gaseous RhBr, name: rhodium monobromide | ωB97X-D3(BJ) | rhodium–bromine distance: 2.395 Å